V$_{3}$WAl$_{2}$C$_{2}$ (space group P3m1) | DFT-r2SCAN | magnetic moment per atom: 0.00 μB per atom
Ca3Ni4Cr(SO4)8 (space group P-1) | r2SCAN+U (remark: the magnetic order is undecided) | magnetic moment per atom: 0.08 μB per atom
Y$_{2}$Pd$_{3}$Ga$_{4}$ (space group Cmce) | DFT-r2SCAN | magnetic moment per atom: 0.00 μB per atom
Ba$_{6}$Pd$_{2}$O (space group C2/c) | DFT-r2SCAN (remark: the magnetic order is undecided) | magnetic moment per atom: 0.12 μB per atom
GdY$_{3}$Te$_{4}$I$_{4}$ (space group Cmm2) | DFT-r2SCAN (remark: the magnetic order is undecided) | magnetic moment per atom: 0.58 μB per atom
Mg$_{32}$SiC$_{15}$ (space group Im$\bar{3}$m) | r2SCANh | magnetic moment per atom: 0.00 μB per atom
La$_{6}$Sn$_{3}$O$_{2}$ (space group I4/mmm) | r2SCAN+rVV10 | magnetic moment per atom: 0.00 μB per atom
La$_{2}$Pt$_{3}$GaSi$_{4}$ (space group Ibam) | DFT-r2SCAN | magnetic moment per atom: 0.00 μB per atom
dititanium carbide (space group I4$_{1}$/amd) | DFT-r2SCAN | magnetic moment per atom: 0.00 μB per atom
Y$_{7}$Mg$_{3}$Ge$_{8}$ (space group P2$_{1}$) | DFT-r2SCAN | magnetic moment per atom: 0.00 μB per atom
Ag8ZrTe6 (space group R-3) | r2SCAN+rVV10 | magnetic moment per atom: 0.00 μB per atom
In$_{7}$Ga$_{24}$VN$_{32}$ (space group P$\bar{4}$3m) | DFT-r2SCAN (remark: the magnetic order is undecided) | magnetic moment per atom: 0.03 μB per atom
Sm3Cu6Sn5 (space group Immm) | DFT-r2SCAN (remark: 4f moments left out) | magnetic moment per atom: 0.00 μB per atom
La$_{6}$WO$_{12}$ (space group R$\bar{3}$) | r2SCAN+rVV10 | magnetic moment per atom: 0.00 μB per atom
CsCeS$_{2}$ (space group R$\bar{3}$m) | DFT-r2SCAN (remark: the magnetic order is undecided) | magnetic moment per atom: 0.25 μB per atom
Ir3Si2 (space group P-6m2) | DFT-r2SCAN | magnetic moment per atom: 0.00 μB per atom
ScCo$_{2}$Ni$_{2}$InSn$_{2}$ (space group P$\bar{4}$m2) | DFT-r2SCAN (remark: the magnetic order is undecided) | magnetic moment per atom: 0.00 μB per atom
Sb$_{2}$TeS$_{5}$ (space group Cmcm) | r2SCAN+rVV10 | magnetic moment per atom: 0.00 μB per atom
Sr$_{5}$Ge$_{2}$N$_{6}$ (space group C2/c) | DFT-r2SCAN | magnetic moment per atom: 0.00 μB per atom
K$_{8}$Pb$_{3}$ZnCl$_{16}$ (space group C2/m) | r2SCAN+rVV10 | magnetic moment per atom: 0.00 μB per atom
Dy$_{4}$HgSe$_{2}$ (space group R$\bar{3}$m) | r2SCAN+rVV10 (remark: 4f moments left out; the magnetic order is undecided) | magnetic moment per atom: 0.12 μB per atom
PbY$_{3}$N$_{2}$ (space group P6$_{3}$/mmc) | DFT-r2SCAN | magnetic moment per atom: 0.00 μB per atom
MgCdSe$_{2}$ (space group I$\bar{4}$2d) | r2SCAN+rVV10 | magnetic moment per atom: 0.00 μB per atom
Y8As4S3 (space group C2/m) | r2SCAN+rVV10 | magnetic moment per atom: 0.00 μB per atom